Crystal  Space group  Case  Method  Result
hexagonal V$_2$Ta$_3$N$_5$  P$\bar{6}$m2, #187  -  HSE06  electronic DOS in a window of about ±0.4 eV centered on the Fermi energy 0.045 states/eV per atom
rhombohedral Ge$_2$Si$_5$C$_5$Sn$_2$  R3m, #160  neutral $\mathrm{Ge_{Sn}}$ center (site 1 of 2), 42 atoms/cell  PBEsol  electronic DOS in a window of about ±0.4 eV centered on the Fermi energy 0.146 states/eV per atom
trigonal SnAl$_2$Sr$_3$O$_9$  P$\bar{3}$m1, #164  -  LAK  electronic DOS in a window of about ±0.4 eV centered on the Fermi energy 0.564 states/eV per atom
HfNi2Si2  I4/mmm  Mn substituting for Si, 1 in 10  HSE06  electronic DOS in a window of about ±0.4 eV centered on the Fermi energy 0.349 states/eV per atom; spin polarization near the Fermi level -4.90 %; total spin magnetic moment of the cell 6.893 Bohr magnetons; largest local spin magnetic moment μ$_{spin}$ 3.925 Bohr magnetons
WInO4  Pmmm  -  HSE06  electronic DOS in a window of about ±0.4 eV centered on the Fermi energy 0.179 states/eV per atom
orthorhombic Cu$_2$GeS$_3$  Imm2, #44  $\mathrm{In_{Ge}}$ center, 1 out of 5  r2SCAN+D3(BJ)-ATM  electronic DOS in a window of about ±0.4 eV centered on the Fermi energy 0.245 states/eV per atom
cubic Zn$_3$Zr$_3$N  Fd$\bar{3}$m, #227  $\mathrm{Au_{Zn}}$ center (12-fold site), 1 out of 12  r²SCAN  electronic DOS in a window of about ±0.4 eV centered on the Fermi energy 0.611 states/eV per atom
YAu8Al4  C2/m  neutral H interstitial, 26-atom cell  r²SCAN  electronic DOS in a window of about ±0.4 eV centered on the Fermi energy 0.300 states/eV per atom
K2FeRuO6  R-3m  -  PBEsol  electronic DOS in a window of about ±0.4 eV centered on the Fermi energy 0.445 states/eV per atom; spin polarization near the Fermi level -2.89 %; largest local spin magnetic moment μ$_{spin}$ 2.894 Bohr magnetons
Pd2Al  Pnma  Au substituting for Pd (site 2 of 2), 1 in 16  HSE06  electronic DOS in a window of about ±0.4 eV centered on the Fermi energy 0.277 states/eV per atom
rhombohedral Sn$_2$CuZnO$_6$  R3, #146  -  PBEsol  electronic DOS in a window of about ±0.4 eV centered on the Fermi energy 0.274 states/eV per atom; spin polarization near the Fermi level -87.37 %; largest local spin magnetic moment μ$_{spin}$ 0.624 Bohr magnetons
tetragonal GaHfS  P4/nmm, #129  neutral $\mathrm{Vac_{Hf}}$ center, 24 atoms/cell  HSE06  electronic DOS in a window of about ±0.4 eV centered on the Fermi energy 0.341 states/eV per atom
monoclinic Ga$_2$Cu$_3$Ca$_2$  C2/m, #12  $\mathrm{Sn_{Ga}}$ center, 1 out of 8  r2SCAN+SOC  electronic DOS in a window of about ±0.4 eV centered on the Fermi energy 0.417 states/eV per atom
tetragonal BiCa$_8$Sb$_5$  I$\bar{4}$, #82  -  r2SCAN+SOC  electronic DOS in a window of about ±0.4 eV centered on the Fermi energy 0.554 states/eV per atom
trigonal PtTaSSe$_3$  P3m1, #156  neutral $\mathrm{Vac_{Se}}$ center (site 3 of 3), 24 atoms/cell  OFR2  electronic DOS in a window of about ±0.4 eV centered on the Fermi energy 0.411 states/eV per atom
monoclinic Pt$_4$SSe$_5$Te$_2$  Pm, #6  neutral $\mathrm{Vac_{Pt}}$ center (next to 1 S, 3 Se and 2 Te), 24 atoms/cell  rev-vdW-DF2  electronic DOS in a window of about ±0.4 eV centered on the Fermi energy 0.384 states/eV per atom